{"formula": "rhombohedral Hg₂Zn₆S₅Se₃", "sg": "R3m, rhombohedral", "case": "neutral selenium on the sulfur site (SeS) (site 1 of 5), 48-atom cell, μi = μi(pure element)", "xc": "PET-OMAD-S+D3(BJ) (machine-learned potential)", "energy of formation [eV]": 0.25}